monoclinic Re1 S4 Ta1 [Pm]
functional: PET-OMat-S+D3(BJ) (machine-learned potential)
shear modulus (Hill average): 43.55 GPa
Young's modulus (Hill average): 106.7 GPa
Poisson's ratio (Hill average): 0.225

alpha-Fe, (001) surface plane, thickness t = 12.5 Å
functional: GGA-PBEsol
net moment: 2.32 μB per atom